DFT results

1. CdHgPtGd (F-43m): SevenNet-l3i5 (machine-learned potential) minimum optical phonon frequency ω_min at the Γ point (imaginary modes negative) 48.81 cm⁻¹
2. AlInGa2O6 (P-3m1), +0.5% biaxial strain in the (0001) plane: GLLB-SC (remark: doubtful) hole effective mass mh* harmonically averaged over directions 2.107 m0